Simulation summary

compound  space group  case  method  remark  result
zinc-blende GaP  F-43m  Ta on Ga's site, net spin 0 μB at charge +2 and 1 μB at charge +1  r2SCAN  -  mass-weighted structural difference ΔQ = (Σ mi ΔR_i²)^½ between charge states +2 and +1 1.13 amu^½ Å; largest single-atom relaxation between charge states +2 and +1 0.04 Å
electron-attachment-induced fragmentation of vapor-phase SiF3(OAc) into SiF2(OAc)⁻ and neutral F  -  -  CCSD(T)//ωB97X-D3(BJ)  not checked against measurements  thermodynamic threshold energy at 0 K 4.58 eV
amorphous In-Ga-Zn oxide (In:Ga:Zn = 2:3:1)  -  Ga atom (with a share of the trapped electrons; neighbours O at 1.88, 1.88 and 2.07 Å; nearest metal In at 2.72 Å; 1.45 Å from the defect) at an O vacancy (charge 0; the missing O was bonded to 2 In and 1 Ga; nearest metals Ga at 1.5 Å, In at 2.4 Å, In at 2.5 Å, Zn at 2.9 Å and Ga at 2.9 Å)  LAK ΔSCF on r2SCAN geometries  not checked against measurements; a learned potential made the glass  Ga 2p core-level shift (CLS) from the mean Ga binding energy in the pristine film -0.69 eV
Ru(tmm) adsorbed on Al/Ru-terminated RuAl(110)  -  tmm: trimethylenemethane  RPBE//rev-vdW-DF2  the same calculation in rev-vdW-DF2 missed its lab check  energy of formation from Ru(s), CH4(g) and H2(g) 5.25 eV
ZrSi2  Cmcm  dissolved Fe, rich limits set by the pure elements or spontaneous vacancies, ignoring other compounds  r2SCAN  not checked against measurements  equilibrium interstitial diffusion activation energy Q in the Zr-rich limit, measured from its lowest-energy site 3.85 eV; equilibrium interstitial diffusion activation energy Q in the Si-rich limit, measured from its lowest-energy site 3.85 eV
fluorine interstitial (F_i) in a-In-Ga-Zn-O with In:Ga:Zn = 5:1:6  -  site where it relaxes to a fluoride ion at charge -1, F bonded to Ga at 2.02 Å, In at 2.33 Å, Zn at 2.45 Å, EF at the conduction band bottom, against ½F2  HISS  a learned potential made the glass; not checked against measurements; one site in one model; includes a lasting rearrangement of the glass  formation energy in charge state -1 -3.72 eV
α-quartz GeO2  -  P substituting for Ge adjacent to Hf substituting for Ge (PGe–HfGe), charge 0, spin 1/2, about C1 symmetry, nucleus: Ge with 3 O at 1.77 to 1.79 Å, with the most spin  DD-PBE0 on HSE06 geometries  this charge is never the stable one  ⁷³Ge NQCC (eQV_zz/h) 8.89 MHz; atomic spin population (Voronoi partitioning) 0.539 electrons
inward migration of S at the C54-TiSi2(111) surface with Si termination  -  axes a < b < c, 1.5 S atoms/nm², from the most stable surface site to the most stable site at most 2.15 Å below the surface  RPBE + harmonic transition-state theory on rescaled rev-vdW-DF2 geometries and vibrations  not checked against measurements; the clean surface is partly reconstructed; the saddle leads to a state with a displaced host atom  lg(k/s⁻¹) at 200 °C -25.6; lg(k/s⁻¹) at 300 °C -18.9; lg(k/s⁻¹) at 400 °C -14.3
ScAl7N8  Cm  interstitial As, an ordered alloy  DD-RSH-CAM  a lower state may be missing; not converged with the cell's size; this method missed its lab check  transition level ε(−/0) measured from the VBM 3.65 eV; transition level ε(−/0) measured down from the CBM 2.36 eV
bare Co(0001)  -  surface Co atom (bonded to 9 Co, and to 2 C of the adsorbate; 0.2 Å above the adsorbate-free surface's top heavy atom) beside intact adsorbed Mo(C6H6)2, coverage 1.19 per nm²  RPBE ΔSCF on r2SCAN+rVV10 geometries  its lab check passed, but had no case like this; partly dissociated, with a bond stretched by over 18%; about the mean of a spin-split line  ΔEB(Co 2p3/2) relative to the substrate line -0.16 eV
H-passivated 4H-SiC(0001), one H on each outermost Si, after 12.2 H per nm² have been taken up  -  0.98 nm² slab cell  HSE06//r2SCAN+rVV10  a rebuilt layer, which a real surface needn't reach; on the hexagonally stacked one of this polytype's two terraces; r2SCAN+rVV10 missed its lab check on level shifts  highest occupied state of the slab's upper half relative to the vacuum level -6.24 eV; LUMO level of the upper half of the slab relative to vacuum -2.61 eV
vapor-phase ligand metathesis of MoHF5 with BH3 giving MoH2F4 and BH2F  -  -  ωB97X-D3(BJ)  a species has a lower, rearranged form  Mo-H distance (new bond, first product) 1.64 Å; BO_Mayer(Mo–H) of the new bond in product 1 0.93; Hirshfeld charge of Mo in the first product 0.96 e